{"formula": "Ti2ZrN2O (110) surface", "sg": "I4mm, tetragonal", "case": "slab thickness = 10.9 Å", "xc": "PET-OMAD-S (machine-learned potential)", "surface formation energy [J m⁻²]": 1.03}
{"formula": "ordered Sr0.5Ca0.5Ni2As2", "sg": "C2/m, monoclinic", "xc": "MACE-MPA-0 (machine-learned potential)", "ΔHf [eV atom⁻¹]": -0.66}
{"formula": "Fe2O3 (10-11) surface", "sg": "R-3c, rhombohedral", "case": "slab thickness = 5.8 Å", "xc": "r²SCAN", "net magnetization [μ_B/atom]": 1.33}
{"formula": "ordered HfS0.5Se1.5", "sg": "C2/m, monoclinic", "case": "free-standing 2D crystal, 1-layer", "xc": "optB88-vdW", "remark": "doubtful: it includes the strain energy of another functional's geometry", "ΔHf [eV atom⁻¹]": -1.46}
{"formula": "ordered Mg0.5Zn0.5O", "sg": "P3m1, trigonal", "case": "F dopant on an O site (FO) (site 6 of 6), substituted fraction x = 1/18", "xc": "SevenNet-l3i5 (machine-learned potential)", "ΔE_sub [eV]": -0.12}
{"formula": "Ge2SSe", "sg": "P21/m", "xc": "GGA-PBEsol", "remark": "doubtful: it includes the strain energy of another functional's geometry", "ΔHf [eV atom⁻¹]": -0.23}
{"formula": "SnHfGe2Si2N8", "sg": "P1, triclinic", "xc": "r²SCAN", "remark": "doubtful: it includes the strain energy of another functional's geometry", "ΔHf [eV atom⁻¹]": -0.59}
{"formula": "HgBa", "sg": "Pm-3m, cubic", "case": "neutral vacant Ba site (VBa), 32 atoms per supercell", "xc": "GGA-PBEsol", "average DOS within approximately ±0.4 eV of the Fermi level [states/eV per atom]": 0.733}
{"formula": "HgAg2Sr (001) surface", "sg": "Cmcm, orthorhombic", "case": "slab thickness = 7.5 Å", "xc": "r²SCAN", "remark": "doubtful: it includes the strain energy of another functional's geometry", "surface formation energy [J m⁻²]": 0.75}
{"formula": "PbGe", "sg": "F-43m", "case": "(110) surface, 6.8 Å film", "xc": "LDA", "average DOS within approximately ±0.2 eV of the Fermi level [states/eV per atom]": 0.388}
{"formula": "MnFeNiPt5", "sg": "Immm", "xc": "PET-OMat-S (machine-learned potential)", "V/N [A^3/atom]": 14.5}
{"formula": "Al3Ga2InTe6", "case": "neutral vacant Te site (VTe) (next to 3 Al) in a sheet, 36 atoms per supercell", "xc": "GGA-PBE", "out-of-plane distance between the outermost atoms [Å]": 5.505, "average nearest-neighbor outward relaxation at the defect site [Å]": -0.363, "max. displacement of host atoms [Å]": 0.439}